Ge3SiC4 (space group Cm) by DFT-PBEsol -> closest atom–atom distance 1.570 angstrom
BaAsF (space group C2/m) by DFT-r2SCAN -> closest atom–atom distance 2.547 angstrom
KGeF₂Cl (space group P2₁/m) by DFT-HSE06 -> closest atom–atom distance 1.829 angstrom
MoW₅ (space group C2/m) by DFT-r2SCAN -> closest atom–atom distance 2.743 angstrom